Q: What does DFT (PBEsol) give for In$_{7}$AlP$_{4}$As$_{4}$ (Pm)?
A: The heat of formation is -0.22 eV per atom.

Task: estimate the r2SCAN meta-GGA result for a sheet of Fe2Ga2S5 (P-3m1) (1 layer) (remark: not the ground state; doubtful: it includes the strain energy of another functional's geometry).
Answer: heat of formation -0.65 eV per atom

Q: What does DFT (PBEsol) give for Mg5Sb (Cmmm)?
A: The heat of formation is -0.11 eV per atom.

Q: What does DFT (PBEsol) give for Cs3RbPd2H8 (P-4)?
A: The heat of formation is -0.32 eV per atom.

When U2N3 (Ia-3) is measured, the formation enthalpy is -169.4 kcal/mol (298 K, dissociation pressure).
Q: What does HSE06 hybrid DFT give for U$_{2}$N$_{3}$ (diuranium trinitride) (P$\bar{3}$m1) (remark: doubtful: it includes the strain energy of another functional's geometry)?
A: The heat of formation is -1.63 eV per atom.

Task: estimate the HSE06 hybrid DFT result for Nb$_{4}$NiP (P4/mcc) (remark: doubtful: it includes the strain energy of another functional's geometry).
Answer: heat of formation -0.52 eV per atom

Task: estimate the HSE06 hybrid DFT result for Ca$_{2}$Pd$_{6}$Ga (C2/m) (remark: doubtful: it includes the strain energy of another functional's geometry).
Answer: heat of formation -0.78 eV per atom

Task: estimate the PET-OMat-S (machine-learned potential) result for Ba$_{6}$Au$_{3}$Sb$_{2}$As (Immm).
Answer: heat of formation -0.94 eV per atom

Q: What does r2SCAN meta-GGA give for Ba$_{2}$PbF$_{6}$ (Immm)?
A: The heat of formation is -3.64 eV per atom.

Q: What does SevenNet-0 (machine-learned potential) give for Y$_{2}$TiInN (P4/mmm)?
A: The heat of formation is -0.98 eV per atom.

Task: estimate the r2SCAN meta-GGA result for CdHg$_{3}$Mg$_{2}$O$_{6}$ (P1).
Answer: heat of formation -1.29 eV per atom

Q: What does r2SCAN meta-GGA give for MgZnHfO$_{4}$ (Cm)?
A: The heat of formation is -2.94 eV per atom.

Task: estimate the HSE06 hybrid DFT result for Ti$_{5}$Zn$_{4}$Al (P4/mmm) (remark: doubtful: it includes the strain energy of another functional's geometry).
Answer: heat of formation -0.29 eV per atom

Task: estimate the rMS-RPBEl result for NiRe$_{2}$O$_{8}$ (nickel(II) perrhenate) (P$\bar{3}$m1) (remark: doubtful: it includes the strain energy of another functional's geometry).
Answer: heat of formation -1.24 eV per atom

Q: What does PET-OMat-S (machine-learned potential) give for AgAu3Sb4Te4 (Cm) (remark: doubtful: it relaxed to a cell whose proportions differ from the given one's by over 8%)?
A: The heat of formation is -0.04 eV per atom.

Q: What does r2SCAN meta-GGA give for Cd$_{5}$ZnO$_{6}$ (C2/m)?
A: The heat of formation is -1.28 eV per atom.